Computed values

Formula, System, Functional, Remark, Result
"In-Ga-Zn oxide (amorphous, 1:1:2 metal atomic ratio)", "In atom (bonded to 5 O; 3.07 Å from the defect) at interstitial H (charge -1; as a hydroxyl; nearest metals Ga at 2.3 Å, Zn at 2.4 Å, In at 3.0 Å, Ga at 3.1 Å and In at 3.1 Å)", r2SCAN, "such values missed their lab check, which had only other elements; a learned potential made the glass; it may ionize in a larger cell; metals trap two of the electrons, and in HSE06 such forms are almost never as stable as charge +1", quadrupole coupling C_Q of ¹¹⁵In -221 MHz; field-gradient asymmetry η 0.81
"indium gallium oxide (amorphous, 1 In per 1 Ga)", "In atom (bonded to 5 O and 1 H; to 5 O without the defect; 2.12 Å from the defect) at interstitial H (charge -1; as H on metal; nearest metals In at 1.8 Å, In at 2.1 Å, In at 3.1 Å, Ga at 3.3 Å and Ga at 3.3 Å)", LAK on r2SCAN geometries, "such values missed their lab check, which had only other elements; a learned potential made the glass; usually not the lowest form at this charge; includes a lasting rearrangement of the glass", quadrupole coupling C_Q of ¹¹⁵In -244 MHz
"indium gallium oxide (amorphous, 3 In per 1 Ga)", "In atom (neighbours O at 2.07, 2.11, 2.15, 2.18, 2.26 and 2.40 Å; nearest metal In at 3.16 Å; 3.19 Å from the defect) at interstitial H (charge +1; as a hydroxyl; nearest metals In at 2.5 Å, In at 2.7 Å, In at 2.9 Å, In at 3.2 Å and In at 3.3 Å)", LAK on r2SCAN geometries, "such values missed their lab check, which had only other elements; a learned potential made the glass", quadrupole coupling C_Q of ¹¹⁵In 194 MHz; field-gradient asymmetry η 0.73
In₂O₃ in the amorphous phase, "In atom (bonded to 5 O and 1 H; to 6 O without the defect; 2.02 Å from the defect) at an O vacancy holding one H (charge -1; as H on metal; the missing O was bonded to 4 In; nearest metals In at 1.9 Å, In at 2.2 Å, In at 2.4 Å, In at 2.4 Å and In at 3.4 Å)", LAK on r2SCAN geometries, "such values missed their lab check, which had only other elements; a learned potential made the glass; it may ionize in a larger cell; metals trap two of the electrons, and in HSE06 such forms are almost never as stable as charge +1; includes a lasting rearrangement of the glass", quadrupole coupling C_Q of ¹¹⁵In -274 MHz
"In-Ga-Zn oxide (amorphous, 3:2:1 metal atomic ratio)", "In atom (bonded to 5 O at 2.00 to 2.32 Å), defect-free quenched configuration #5", HSE06 on r2SCAN geometries, "such values missed their lab check, which had only other elements; a learned potential made the glass", quadrupole coupling C_Q of ¹¹⁵In -309 MHz
"In-Ga-Zn oxide (amorphous, 3:1:1 metal atomic ratio)", "In atom (bonded to 6 O; 3.76 Å from the defect) (the lower in coupling of 2 such) at an O vacancy holding two H (charge 0; as two H on metals; the missing O was bonded to 4 In; nearest metals In at 2.1 Å, In at 2.2 Å, In at 2.4 Å, In at 2.6 Å and In at 3.8 Å)", HSE06 on r2SCAN geometries, "such values missed their lab check, which had only other elements; a learned potential made the glass; the structure isn't a minimum in HSE06", quadrupole coupling C_Q of ¹¹⁵In -265 MHz
"In-Ga-Zn oxide (amorphous, 2:1:3 metal atomic ratio)", "In atom (bonded to 5 O; 2.81 Å from the defect) at interstitial H (charge -1; as a hydroxyl; nearest metals Zn at 2.3 Å, In at 2.5 Å, Zn at 2.6 Å, In at 2.8 Å and In at 2.8 Å)", HSE06 on r2SCAN geometries, "such values missed their lab check, which had only other elements; a learned potential made the glass; it may ionize in a larger cell; metals trap two of the electrons, and in HSE06 such forms are almost never as stable as charge +1", quadrupole coupling C_Q of ¹¹⁵In -197 MHz
"indium zinc oxide (amorphous, 2 In per 1 Zn)", "In atom (bonded to 6 O; 2.59 Å from the defect) at interstitial H (charge +1; as a hydroxyl; nearest metals In at 2.6 Å, In at 2.6 Å, In at 2.9 Å, In at 3.4 Å and In at 3.5 Å)", LAK on r2SCAN geometries, "such values missed their lab check, which had only other elements; a learned potential made the glass", quadrupole coupling C_Q of ¹¹⁵In -213 MHz
"indium gallium oxide (amorphous, 1 In per 2 Ga)", "In atom (bonded to 5 O; 3.29 Å from the defect) at an O vacancy holding one H (charge +1; as H on metal; the missing O was bonded to 2 Ga; nearest metals Ga at 1.8 Å, Ga at 2.0 Å, Ga at 2.7 Å, In at 3.3 Å and In at 3.6 Å)", r2SCAN, "such values missed their lab check, which had only other elements; a learned potential made the glass", quadrupole coupling C_Q of ¹¹⁵In 254 MHz; field-gradient asymmetry η 0.66
"In-Ga-Zn oxide (amorphous, 1:3:2 metal atomic ratio)", "In atom (bonded to 6 O; 3.57 Å from the defect) at an O vacancy (charge +2; the missing O was bonded to 2 Ga and 1 Zn; nearest metals Ga at 1.9 Å, Zn at 2.1 Å, Ga at 2.6 Å, Ga at 3.2 Å and Zn at 3.3 Å)", LAK on r2SCAN geometries, "such values missed their lab check, which had only other elements; a learned potential made the glass", quadrupole coupling C_Q of ¹¹⁵In 153 MHz
"indium gallium oxide (amorphous, 2 In per 1 Ga)", "In atom (bonded to 4 O at 2.03 to 2.13 Å), defect-free quenched configuration #7", HSE06 on r2SCAN geometries, "such values missed their lab check, which had only other elements; a learned potential made the glass", quadrupole coupling C_Q of ¹¹⁵In -175 MHz
"indium zinc oxide (amorphous, 5 In per 1 Zn)", "In atom (bonded to 5 O and 1 H; to 5 O without the defect; 1.82 Å from the defect) at an O vacancy holding one H (charge -1; as H on metal; the missing O was bonded to 3 In; nearest metals In at 1.8 Å, In at 2.1 Å, In at 2.4 Å, In at 3.4 Å and In at 3.6 Å)", r2SCAN, "such values missed their lab check, which had only other elements; a learned potential made the glass; it may ionize in a larger cell; metals trap two of the electrons, and in HSE06 such forms are almost never as stable as charge +1", quadrupole coupling C_Q of ¹¹⁵In -125 MHz; field-gradient asymmetry η 0.84